Computed values

Task: estimate the SevenNet-0 (machine-learned potential) result for CuAlF6 in R-3 (remark: without LO-TO splitting).
Answer: highest phonon wavenumber at q = 0 (without LO–TO splitting) 573 cm⁻¹

Task: estimate the r2SCAN+D3(BJ)-ATM result for NaBaTeF in P4/nmm, no. 129 (remark: without LO-TO splitting).
Answer: highest phonon wavenumber at q = 0 (without LO–TO splitting) 267 cm⁻¹

Q: What does PET-MAD-S 1.6 (machine-learned potential) give for Sn2Si3C4Ge in P3m1 (+1% uniaxial strain along [11-20], other dimensions held) (remark: without LO-TO splitting)?
A: The highest phonon wavenumber at q = 0 (without LO–TO splitting) is 856 cm⁻¹.

Q: What does BEEF-vdW give for InGaSTe in P-3m1, no. 164 (-1.5% equibiaxial strain in (0001)) (remark: without LO-TO splitting)?
A: The highest phonon wavenumber at q = 0 (without LO–TO splitting) is 266 cm⁻¹.

Q: What does DFT (r2SCAN) give for HgCd3S3Se in R3m, no. 160 (remark: without LO-TO splitting)?
A: The highest phonon wavenumber at q = 0 (without LO–TO splitting) is 291 cm⁻¹.

Task: estimate the DFT (r2SCAN) result for BaTiIrGa in F-43m (remark: without LO-TO splitting).
Answer: highest phonon wavenumber at q = 0 (without LO–TO splitting) 177 cm⁻¹

Task: estimate the DFT-PBEsol result for Mg3Zn2O5 in C2/m, no. 12 (-0.75% equibiaxial strain in (010)) (remark: without LO-TO splitting).
Answer: highest phonon wavenumber at q = 0 (without LO–TO splitting) 556 cm⁻¹

Q: What does DFT-PBEsol give for Cu3Au-type Pt3In (ε_biax = +1.6% in the (111) plane, all other strains zero) (remark: without LO-TO splitting)?
A: The highest phonon wavenumber at q = 0 (without LO–TO splitting) is 173 cm⁻¹.

Q: What does DFT (r2SCAN) give for CuSi in Immm (at 10 GPa) (remark: without LO-TO splitting)?
A: The highest phonon wavenumber at q = 0 (without LO–TO splitting) is 480 cm⁻¹.

Task: estimate the GFN1-xTB (tight binding) result for SiSn in P-6m2, no. 187 (at 1 GPa) (remark: without LO-TO splitting).
Answer: highest phonon wavenumber at q = 0 (without LO–TO splitting) 487 cm⁻¹

Task: estimate the DFT-PBEsol result for LuPd2Sn in Fm-3m (+1.5% shear strain between [001] and [110]) (remark: without LO-TO splitting).
Answer: highest phonon wavenumber at q = 0 (without LO–TO splitting) 144 cm⁻¹

Q: What does DFT (r2SCAN) give for MnCd3O4 in Pmmm, no. 47 (remark: not the ground state; without LO-TO splitting)?
A: The highest phonon wavenumber at q = 0 (without LO–TO splitting) is 462 cm⁻¹.

Q: What does HISS give for LaRh2Si2N in I4/mmm (remark: without LO-TO splitting)?
A: The highest phonon wavenumber at q = 0 (without LO–TO splitting) is 1006 cm⁻¹.

Task: estimate the DFT-PBEsol result for WRuSiGe3 in Amm2 (remark: without LO-TO splitting).
Answer: highest phonon wavenumber at q = 0 (without LO–TO splitting) 331 cm⁻¹

Task: estimate the PET-OMat-S (machine-learned potential) result for In3GaAlN5 in R3m, no. 160 (ε_biax = +3% in the (10-10) plane, all other strains zero) (remark: without LO-TO splitting).
Answer: highest phonon wavenumber at q = 0 (without LO–TO splitting) 678 cm⁻¹

Q: What does hybrid DFT (HSE06) give for TiMo2Cr in P4/mmm, no. 123 (remark: without LO-TO splitting)?
A: The highest phonon wavenumber at q = 0 (without LO–TO splitting) is 322 cm⁻¹.

Task: estimate the DFT-PBEsol result for MgZn3W4O16 in P2, no. 3 (remark: without LO-TO splitting).
Answer: highest phonon wavenumber at q = 0 (without LO–TO splitting) 888 cm⁻¹

Task: estimate the DFT (r2SCAN) result for B2 CoGa in Pm-3m, no. 221 (+3% equibiaxial strain in (111)) (remark: without LO-TO splitting).
Answer: highest phonon wavenumber at q = 0 (without LO–TO splitting) 262 cm⁻¹

Task: estimate the GFN1-xTB (tight binding) result for Ga3AlAs3N in Pmm2, no. 25 (remark: without LO-TO splitting).
Answer: highest phonon wavenumber at q = 0 (without LO–TO splitting) 380 cm⁻¹

Q: What does PET-MAD-S 1.6 (machine-learned potential) give for Y3LiAl2 in P4/mmm, no. 123 (remark: without LO-TO splitting)?
A: The highest phonon wavenumber at q = 0 (without LO–TO splitting) is 318 cm⁻¹.

Q: What does MACE-MPA-0 (machine-learned potential) give for Pt6SiGe in I-42m, no. 121 (remark: without LO-TO splitting)?
A: The highest phonon wavenumber at q = 0 (without LO–TO splitting) is 358 cm⁻¹.

Q: What does PET-OMAD-S (machine-learned potential) give for calcium scandate in Cmcm, no. 63 (remark: without LO-TO splitting)?
A: The highest phonon wavenumber at q = 0 (without LO–TO splitting) is 666 cm⁻¹.

Task: estimate the rVV10 result for Zr3S2Se2Te2 in P3m1, no. 156 (remark: without LO-TO splitting).
Answer: highest phonon wavenumber at q = 0 (without LO–TO splitting) 286 cm⁻¹

Task: estimate the hybrid DFT (HSE06) result for IrAgCu2 in P4/mmm, no. 123 (at 10 GPa) (remark: without LO-TO splitting).
Answer: highest phonon wavenumber at q = 0 (without LO–TO splitting) 247 cm⁻¹